Calculated properties

At the HISS + one-dimensional multiphonon theory with HSE06 coupling level, P on the Si site paired with P on the Si site in alpha-quartz O2Si (spin magnetic moments of 1 and 0 μB in charge states +1 and 0, respectively) (remark: one charge is never the lowest (negative U); one vibration describes it poorly; other routes probably dominate; such values missed their lab check badly, and real capture can be far faster) shows an electron trapping cross-section at 300 K, direct multiphonon mechanism, trap charge +1 before capture of 2.9e-17 cm².
According to HSE06 + one-dimensional multiphonon theory, Ir on the Al site in wurtzite AlN (total magnetic moment 2 μB for q = -2 and 1 μB for q = -3, metastable configuration at q = -3) (remark: depends on where the coupling is taken; such values missed their lab check badly, and real capture can be far faster) has an electron trapping cross-section at 300 K, direct multiphonon mechanism, trap charge -2 before capture of 4.5e-19 cm², an electron trapping cross-section at 150 K, direct multiphonon mechanism, trap charge -2 before capture of 2.9e-20 cm², an electron trapping cross-section at 450 K, direct multiphonon mechanism, trap charge -2 before capture of 1.6e-18 cm², a direct multiphonon rate coefficient for electron capture at T = 300 K into the defect with initial charge q = -2 of 9.6e-12 cm³/s and an apparent activation energy for thermally activated electron capture, from σn(T) near 300 K, capture at charge -2 of 0.09 eV.
At the HSE06 + one-dimensional multiphonon theory level, a substitutional Zn impurity paired with an interstitial Na atom in diamond cubic Si (spin magnetic moments of 1 and 0 μB in charge states 0 and -1, respectively) (remark: from an extrapolated curve; near or past the s-wave limit, so it only shows fast capture; such values missed their lab check badly, and real capture can be far faster) shows a direct multiphonon hole capture cross-section at 300 K, charge state -1 of 1e-13 cm², a direct multiphonon hole capture cross-section at 150 K, charge state -1 of 9.5e-14 cm², a direct multiphonon hole capture cross-section at 450 K, charge state -1 of 1.1e-13 cm², a Cp (300 K, direct multiphonon capture, defect charge q = -1 before capture) of 1.6e-06 cm³/s and an Ea of the hole-capture cross-section σp(T) around 300 K (initial charge state q = -1) of 0.01 eV.
At the DD-r2SCAN + one-dimensional multiphonon theory with HSE06 coupling level, Hf on the Si site paired with an interstitial O atom in beta-N4Si3 [P6_3/m] (total magnetic moment 1 μB for q = -1 and 0 μB for q = -2, metastable configuration at q = -1) (remark: one charge is never the lowest (negative U); from an extrapolated curve; other routes probably dominate; such values missed their lab check badly, and real capture can be far faster) shows a direct multiphonon hole capture cross-section at 300 K, charge state -2 of 8.2e-18 cm².
According to r2SCAN + one-dimensional multiphonon theory with HSE06 coupling, Cr on the Ti site in anatase O2Ti (spin magnetic moments of 1 and 2 μB in charge states +1 and 0, respectively) (remark: the host also self-traps holes; from an extrapolated curve; such values missed their lab check badly, and real capture can be far faster) has a direct multiphonon hole capture cross-section at 300 K, charge state 0 of 2.8e-16 cm².